DFT results

Compound & Space group & Theory & Cell volume per atom [Å3/atom] \\
\hline
tetragonal Pt₂Au₄Ga & I4/mmm, no. 139 & DFT-r2SCAN & 16.4 \\
rhombohedral K₂Cu₃O₂Cl & R-3m, no. 166 & r²SCAN+rVV10 & 18.0 \\